Computed values

ωB97X-D3(BJ) run on gas-phase abstraction Rh(EtCp)(chd) + CH3 → Rh(cyclo[C(CHCH3)CHCHCHCH])(chd) + CH4, chd: 1,3-cyclohexadiene finished: Hirshfeld charge of Rh in the first product = 0.33 e, r(C–H) for the bond formed in the second product = 1.10 Å, C-H Mayer BO (bond formed, product 2) = 1.00, Hirshfeld charge of the carbon atom in the second product = -0.17 e
ωB97X-D3(BJ) run on the gas-phase abstraction Rh(EtCp)(CO)2 + OH → Rh(cyclo[C(CHCH3)CHCHCHCH])(CO)2 + H2O finished: Hirshfeld charge of Rh in the first product = 0.21 e, r(O–H) for the bond formed in the second product = 0.96 Å, O-H Mayer BO (bond formed, product 2) = 1.00, Hirshfeld charge of the oxygen atom in the second product = -0.33 e